Simulation summary

Q: What does PBE+D4 give for N_O (next to 1 Ga) in ZnTlGaO4 (R3m) (substituted fraction x = 1/16) (remark: doubtful: it includes the strain energy of another functional's geometry)?
A: The ΔE_sub is 4.37 eV.